Computed values

## ordered AlTe0.25Se0.25S0.5 [R3m], pressure: 4 GPa
HSE06+D3(BJ) results
lowest optical phonon at the zone centre (negative if imaginary): 38.83 cm⁻¹

## ordered ZnS0.25Se0.5Te0.25 [R3m]
PBEsol results
lowest optical phonon at the zone centre (negative if imaginary): 37.96 cm⁻¹

## NiAs-type AlAs, uniaxial [0001] strain of +2%
AM05 results
lowest optical phonon at the zone centre (negative if imaginary): 148.4 cm⁻¹

## Na2Bi2O2SSe [P4mm], +1.5% uniaxial strain along [001], other dimensions held
r²SCAN+D4 results
lowest optical phonon at the zone centre (negative if imaginary): -39.34 cm⁻¹
mean electronic relative permittivity: 7.176
long-wavelength refractive index (mean over directions): 2.679

## laitakarite (Bi4SSe2), pressure: 1.5 GPa
HSE06+D3(BJ) results
lowest optical phonon at the zone centre (negative if imaginary): 33.42 cm⁻¹

## Cd2Hf3Ru [P4/mmm]
r2SCAN results
lowest optical phonon at the zone centre (negative if imaginary): 58.78 cm⁻¹

## ordered Mg0.4Cd0.6S [Imm2], +1% (100) biaxial strain
PBEsol results
lowest optical phonon at the zone centre (negative if imaginary): 42.78 cm⁻¹
mean electronic relative permittivity: 5.297
long-wavelength refractive index (mean over directions): 2.301

## ordered CuIn0.5Al0.5S2 [I-42m], uniaxial [001] strain of -1.5%
HSE06 results
lowest optical phonon at the zone centre (negative if imaginary): 74.95 cm⁻¹

## AlB2-type B2Sc, (0001) biaxial strain, ε∥ = +1.6%, ε⊥ = 0
HSE12s results
lowest optical phonon at the zone centre (negative if imaginary): 411.6 cm⁻¹

## WC-type NW
optB86b-vdW results
lowest optical phonon at the zone centre (negative if imaginary): 479.1 cm⁻¹

## CuPd2Sn2 [P-3m1], lattice fixed to that of Pd2AgSn2
PET-OMat-S (machine-learned potential) results
lowest optical phonon at the zone centre (negative if imaginary): 49.66 cm⁻¹

## Ba3MoO6 [R-3]
PET-OMat-S (machine-learned potential) results
lowest optical phonon at the zone centre (negative if imaginary): 68.35 cm⁻¹

## MnP-type GeNi, -3% (001) biaxial strain
HSE06 results
lowest optical phonon at the zone centre (negative if imaginary): 108.2 cm⁻¹

## IrPdTi4 [P4/mmm]
PET-OMat-S (machine-learned potential) results
lowest optical phonon at the zone centre (negative if imaginary): 91.35 cm⁻¹

## In2Sb2S3Se3 [R3m], -1% biaxial strain in the (0001) plane
r²SCAN+D3(BJ) results
lowest optical phonon at the zone centre (negative if imaginary): 18.19 cm⁻¹

## CsRbTe [F-43m]
WC results
lowest optical phonon at the zone centre (negative if imaginary): 64.32 cm⁻¹

## CsFH2Sr [P4/mmm]
PET-MAD-S 1.6+D3(BJ) (machine-learned potential) results
lowest optical phonon at the zone centre (negative if imaginary): 46.68 cm⁻¹

## BeCd6SeTe6 [R3m]
PET-OMat-S+D3(BJ) (machine-learned potential) results
lowest optical phonon at the zone centre (negative if imaginary): 15.21 cm⁻¹

## ordered Ba0.5Ca0.5PtN [P-4m2]
PBEsol results
lowest optical phonon at the zone centre (negative if imaginary): 63.54 cm⁻¹

## PtO2 [P-3m1], on the lattice of NiO2
HSE06+D3 results
lowest optical phonon at the zone centre (negative if imaginary): 630.6 cm⁻¹

## LaPRh [I4_1md], uniaxial [110] strain of -2.4%
r2SCAN results
lowest optical phonon at the zone centre (negative if imaginary): 83.91 cm⁻¹

## Ag5Fe4 [I4/mmm]
MACE-MPA-0 (machine-learned potential) results
lowest optical phonon at the zone centre (negative if imaginary): 57.06 cm⁻¹

## chalcopyrite BeN2Si
r2SCAN results
lowest optical phonon at the zone centre (negative if imaginary): 457.2 cm⁻¹
mean lattice thermal conductivity at 300 K: 167.6 W/(m K)
lattice thermal conductivity across the c axis at 300 K: 157.1 W/(m K)
lattice thermal conductivity along the c axis at 300 K: 188.8 W/(m K)
mean lattice thermal conductivity at 300 K with a single isotope of each element: 175.2 W/(m K)

## AlCa2O6Ta [Fm-3m]
SevenNet-0+D3(BJ) (machine-learned potential) results
lowest optical phonon at the zone centre (negative if imaginary): -198.0 cm⁻¹

## ordered Ga0.75Al0.25P0.25As0.75 [Pmm2]
PBEsol results
lowest optical phonon at the zone centre (negative if imaginary): 70.97 cm⁻¹
mean lattice thermal conductivity at 300 K: 25.47 W/(m K)
mean lattice thermal conductivity at 300 K with a single isotope of each element: 25.83 W/(m K)

## Bi2LaMgNi2 [P-3m1]
PBEsol results
lowest optical phonon at the zone centre (negative if imaginary): 57.56 cm⁻¹

## ordered In0.5Al0.5Sb0.25As0.75 [P-4m2], uniaxial [001] strain of -0.75%
LDA results
lowest optical phonon at the zone centre (negative if imaginary): 36.06 cm⁻¹

## NZr [P-62m]
PBEsol results
lowest optical phonon at the zone centre (negative if imaginary): 145.9 cm⁻¹

## Au2LuO6Sc [P2/m]
PET-MAD-S 1.6 (machine-learned potential) results
lowest optical phonon at the zone centre (negative if imaginary): 54.82 cm⁻¹

## ordered LiIn0.5Ga0.5Se2 [I-4], +3% strain along [001], no Poisson relaxation
r2SCAN results
lowest optical phonon at the zone centre (negative if imaginary): 70.68 cm⁻¹
mean electronic relative permittivity: 5.334
long-wavelength refractive index (mean over directions): 2.310
birefringence (extraordinary less ordinary index): 0.107

## Hf2Sb3Sn [P-4m2], +2.25% (100) biaxial strain
r2SCAN results
lowest optical phonon at the zone centre (negative if imaginary): 48.44 cm⁻¹

## Cs4H4S3Te [Cm], lattice fixed to that of Rb4H4TeS3
MACE-MPA-0+D3(BJ) (machine-learned potential) results
lowest optical phonon at the zone centre (negative if imaginary): -267.6 cm⁻¹